Formula & Space group & Functional & Result \\
\hline
(10-1) α-sodium manganese(III) oxide surface & C2/m, monoclinic & r2SCAN+U & adsorption energy of H on an anion 0.49 eV \\
orthorhombic B3NiRh3 & Pnma, orthorhombic & r²SCAN & net magnetic moment 0.0 μB/atom \\
spinel CdSc2Se4 & - & r²SCAN & bulk modulus 64 GPa \\
Hf2ZrN2 & R-3m & LDA & density 11.72 g/cm³; energy above competing phases 10 meV/atom; states at Fermi level 0.35 per eV per atom \\